{"compound": "MgMn2SeTe2", "space_group": "Immm", "method": "HSE06", "remark": "not the ground state; doubtful", "calculated Eg [eV]": 0.33}
{"compound": "WO3", "space_group": "P-42_1m", "system": "ε_biax = +0.5% in the (110) plane", "method": "HSE06", "calculated Eg [eV]": 2.43, "measured": "WO3 (P21/c): band gap 2.8 eV (n-type)"}